## Sr2AsF (space group R-3m)
HSE06 results
heat of formation: -2.10 eV/atom

## TaWMo2S8 (space group Cm)
rev-vdW-DF2 results
computed energy band gap: 0.00 eV

## C2H6N4Se2 (space group P21/c), (001) plane strained biaxially by +0.5%
LDA results
electron band mass: 3.50 mₑ

## FeMn6Pd (space group Pmm2)
PBEsol results
heat of formation: 0.05 eV/atom

## CaCdPH (space group P63mc)
PBEsol results
a: 4.198 Å
c-axis length: 9.604 Å
density: 4.180 g/cc
avg. NN distance r_NN: 2.179 Å

## C14H12F4At2N2 (space group P21/c)
rVV10 results
remark: doubtful: two programs disagree under rVV10
electron band mass: 2.64 mₑ

## LuFeGe2 (space group Cmcm), (001) plane strained biaxially by -1.5%
HSE06 results
energy relative to the unstrained structure: 1.304 meV/atom
average in-plane normal stress (+ tensile, − compressive): -0.783 GPa

## CsRb3P2Cl10 (space group Pmm2)
DD-PBE0 results
computed smallest direct gap: 5.510 eV

## Zr4MoN4 (space group I4/m)
PBEsol results
average volume per atom: 12.5 Å³ per atom

## Ti2PbN (space group R-3m)
PBEsol results
heat of formation: -1.05 eV/atom

## Ta7Mo (space group I4/mmm)
PBEsol results
remark: without LO-TO splitting
maximum zone-center phonon frequency (no LO-TO splitting): 197 cm⁻¹

## Mo2IrGe2 (space group P4/mbm), lattice parameters set to Ti2IrGe2 values
r2SCAN results
density of states within about 0.2 eV of the Fermi energy: 0.945 states/eV per atom